First-principles data

crystal, space group, system, theory, remark, result
Rb2CdF2I2, I4/mmm, (001) in-plane biaxial strain of -1%, PBEsol, without LO-TO splitting, highest-frequency Γ mode without LO–TO splitting 222 cm-1
Mg2Sc2MoWO8, C2/m, at p = 5 GPa, PBEsol, not the ground state, lowest zone-center optical phonon frequency (negative if imaginary) -369.5 cm-1